At the r²SCAN level, monoclinic Li₃Y₂USe₆ (No. 12) shows a site-projected magnetic moment of U of 2.67 μ_B.

At the r2SCAN+SOC level, triclinic C₁₄H₁₆S₄ (No. 2) shows a r2SCAN-calculated gap including spin-orbit effects of 2.19 eV.

According to r2SCAN+rVV10, Sr2AgAs (Fm-3m) has an E_above_hull of 122 meV/atom, an E_coh of 3.35 eV per atom and a density ρ of 5.40 g/cm³.

According to r²SCAN, tetragonal Sc₃PdO (No. 140) has a CIE 1976 lightness of 69, an a* of 4, a CIELAB b* of 0.00 and a C*ab of 4.

At the r²SCAN level, orthorhombic Pd₅Pt₆In (No. 71) shows a density of states at the Fermi energy including spin-orbit interaction of 1.29 per eV per atom.

According to r2SCAN+U, monoclinic Ba₂ThPuO₆ (No. 12) has a modulus of the thorium nuclear quadrupole coupling e²Qq/h of 994 MHz and a position of the highest-frequency peak in the thorium NQR spectrum of 294 MHz.

At the r2SCAN+U level, orthorhombic RaNp₂F₁₁ (No. 72) shows a formation energy per atom of -3.8 eV per atom.

At the r²SCAN level, hexagonal ScCo₆Sn₆ (No. 191) shows a principal component of the electric field gradient at the scandium site of -1.49 ×10²¹ V/m², an electric field gradient asymmetry η at the scandium nucleus of 0.00, a modulus of the scandium nuclear quadrupole coupling e²Qq/h of 7.91 MHz, a position of the highest-frequency peak in the scandium NQR spectrum of 1.69 MHz, a principal component of the electric field gradient at the cobalt site of 5.59 ×10²¹ V/m² and an electric field gradient asymmetry η at the cobalt nucleus of 0.92.

According to r2SCAN+rVV10 shifted to the HSE06 gap, Cs3Rb2H5 (C2/m) has a refractive index in the long-wavelength limit of 1.69, an ε_inf of 2.87, a n(589 nm) of 1.75, a birefringence Δn at long wavelengths of 0.020, a birefringence at a wavelength of 589 nm of 0.023 and an Abbe value of 14.

According to r2SCAN+U+rVV10 shifted to the HSE06 gap, monoclinic K₂V₃Br₈ (No. 12) has a RI (589 nm, ⊥ bc plane) of 1.81, a refractive index along the c axis at 589 nm of 1.83 and a b-axis refractive index at 589 nm of 1.83.

According to r2SCAN+rVV10 shifted to the HSE06 gap, triclinic C₁₀H₁₄Cl₂CoN₂O₂ (No. 2) has an optical absorption edge at 1 μm⁻¹ (direct transitions only) of 5.43 eV, a calculated absorption onset energy minus bandgap of 1.08 eV, an optical absorption edge at 10 μm⁻¹ (direct transitions only) of 5.51 eV, a direct absorption coefficient at 589 nm of 0.00 per μm and an ideal solar cell efficiency for a 0.5 μm thick absorber with direct absorption only of 0.0 %.

At the r²SCAN level, cubic CuHfF₆ (No. 225) shows a conduction-band effective mass of 2.30 m_e.

According to r2SCAN+rVV10, triclinic C₁₆H₁₂ClNO₃ (No. 2) has a formation energy per atom of -0.2 eV per atom.

According to r²SCAN, tetragonal Ca₃Pd₅Al₂ (No. 127) has a mean atoms-in-molecules (AIM) charge on Ca of 1.38 e, a mean atoms-in-molecules (AIM) charge on Pd of -1.50 e and a mean atoms-in-molecules (AIM) charge on Al of 1.68 e.

According to r2SCAN+rVV10, orthorhombic Ca₄BiNTe (No. 63) has a hole mass parallel to the c-axis of 0.35 m_e, a b-axis hole mass mh,b of 0.39 m_e and a mh* (∥ a) of 0.55 m_e.

According to r²SCAN, tetragonal La₂RhPd₃Sb₄ (No. 115) has a worst-axis resistivity scaling figure of merit ρ0 × λ of 36.9 ×10⁻¹⁶ Ω m².